Within r2SCAN+rVV10, amorphous Al64Hf36 oxide (remark: a learned potential made the glass) is found to have a harmonic cV at 100 K of 0.143 J g⁻¹ K⁻¹, a harmonic cV at 150 K of 0.233 J g⁻¹ K⁻¹, a harmonic cV at 200 K of 0.312 J g⁻¹ K⁻¹, a harmonic cV at 250 K of 0.375 J g⁻¹ K⁻¹, a harmonic cV at 300 K of 0.424 J g⁻¹ K⁻¹ and a harmonic cV at 400 K of 0.489 J g⁻¹ K⁻¹.
Within DFT-r2SCAN, Fe68P19B13 metallic glass (remark: a learned potential made the glass) is found to have a harmonic cV at 100 K of 0.244 J g⁻¹ K⁻¹, a harmonic cV at 150 K of 0.348 J g⁻¹ K⁻¹, a harmonic cV at 200 K of 0.411 J g⁻¹ K⁻¹, a harmonic cV at 250 K of 0.450 J g⁻¹ K⁻¹, a harmonic cV at 300 K of 0.475 J g⁻¹ K⁻¹ and a harmonic cV at 400 K of 0.505 J g⁻¹ K⁻¹.